Simulation summary

Fe2CoB2 [P4/mbm, No. 127] by HSE06 (remark: doubtful: it includes the strain energy of another functional's geometry) -> enthalpy of formation -0.16 eV per atom
Pt5Cu [C2/m, No. 12] by MS1 (remark: doubtful: it includes the strain energy of another functional's geometry) -> enthalpy of formation -0.07 eV per atom
In2AsBi [I-42d, No. 122] by PBEsol -> enthalpy of formation -0.05 eV per atom
Y2Ag2MgGa2 [C2/m, No. 12] by r2SCAN -> enthalpy of formation -0.43 eV per atom
La2NiZnO6 [R-3, No. 148] by r2SCAN -> enthalpy of formation -2.59 eV per atom
ordered PtS1.5Se0.5 [C2/m, No. 12], two-dimensional (2D) nanosheet, 1-layer slab by r2SCAN+D3(BJ) -> enthalpy of formation -0.39 eV per atom
SrCaRhGa [R3m] by HSE06 (remark: doubtful: it includes the strain energy of another functional's geometry) -> enthalpy of formation -0.54 eV per atom
Mg3Ag4Al [I4/mmm, No. 139] by r2SCAN+SOC (remark: doubtful: it includes the strain energy of another functional's geometry) -> enthalpy of formation -0.19 eV per atom
Ba2ScPd4Sb3 [P-4m2, No. 115] by PET-OMAD-S (machine-learned potential) -> enthalpy of formation -0.84 eV per atom
Fe4Pt3Ni [C2/m, No. 12] by optPBE-vdW (remark: doubtful: it includes the strain energy of another functional's geometry) -> enthalpy of formation -0.16 eV per atom
Ru2Ir2CuAl3 [R-3m] by PBEsol -> enthalpy of formation -0.53 eV per atom
Co4Cu3NiP4 [I-42m, No. 121] by r2SCAN -> enthalpy of formation -0.18 eV per atom
Sc8SnGe3N2 [Amm2] by PBEsol -> enthalpy of formation -1.16 eV per atom
ordered Ta0.5Nb1.5CN [P-6m2, No. 187] by PET-OMat-S (machine-learned potential) -> enthalpy of formation -0.80 eV per atom
HfSn7B4N4 [Cm, No. 8] by AM05 (remark: doubtful: it includes the strain energy of another functional's geometry) -> enthalpy of formation 0.18 eV per atom
Sr2TaNbN2O4 [I4] by HSE06 -> enthalpy of formation -2.46 eV per atom
Ag2FeSnSe4 [Pmn21, No. 31] by PBEsol (remark: not the ground state) -> enthalpy of formation -0.15 eV per atom [lab value: Ag2FeSnSe4 (phase not stated): formation enthalpy = -251.8 kJ/mol (298 K, first of two phase regions, EMF of galvanic cells)]
Mg3Y3Au2Ga [P-62m] by r2SCAN-L (remark: doubtful: it includes the strain energy of another functional's geometry) -> enthalpy of formation -0.61 eV per atom
ordered Al0.5Ga0.5SbO4 [Cm, No. 8] by HSE06 -> enthalpy of formation -1.83 eV per atom
Ba2Pb4HfO8 [I4/mmm, No. 139] by r2SCAN -> enthalpy of formation -2.11 eV per atom
W3Mo2Ni [Amm2, No. 38] by r2SCAN -> enthalpy of formation 0.16 eV per atom
Ag6AsPO6 [R3, No. 146] by MACE-MPA-0 (machine-learned potential) -> enthalpy of formation -0.78 eV per atom
HfAu5 [C2/m] by TM (remark: doubtful: it includes the strain energy of another functional's geometry) -> enthalpy of formation -0.26 eV per atom
ScNb8 [I4/mmm, No. 139] by PET-OMAD-S (machine-learned potential) -> enthalpy of formation 0.06 eV per atom
YMnC2 [P63/mmc] by PBEsol -> enthalpy of formation -0.29 eV per atom
MgCdZnS3 [P63mc, No. 186] by r2SCAN+SOC (remark: doubtful: it includes the strain energy of another functional's geometry) -> enthalpy of formation -1.14 eV per atom
Nb5IrRh4 [P4/mmm, No. 123] by PET-OMAD-S (machine-learned potential) -> enthalpy of formation -0.44 eV per atom
VWMoGe6 [Fmm2] by WC (remark: doubtful: it includes the strain energy of another functional's geometry) -> enthalpy of formation -0.16 eV per atom
MgTaRu2 [Fm-3m, No. 225] by PET-OMAD-S (machine-learned potential) -> enthalpy of formation -0.32 eV per atom
Mg2PtAg3O6 [C2/m, No. 12] by PBEsol -> enthalpy of formation -1.18 eV per atom
Li2HfBr6 [P-31m], sheet, 1 layer by TM (remark: doubtful: it includes the strain energy of another functional's geometry) -> enthalpy of formation -1.68 eV per atom
Hf8C2N3 [C2/m, No. 12] by PET-OMat-S (machine-learned potential) -> enthalpy of formation -1.14 eV per atom